Computed values

| Compound | Symmetry | Theory | Calculated minimum direct energy gap [eV] |
|---|---|---|---|
| CsLiCdTe2 | I-4m2 | HSE06 hybrid DFT | 2.377 |